At the N12 level, Hf3Zr3N2 (R32) (at 9 GPa) shows a calculated energy band gap of 0.00 eV. At the rev-vdW-DF2 level, ZrSe2O6 (P-3m1) (-3% biaxial strain in the (0001) plane) shows a calculated energy band gap of 3.73 eV.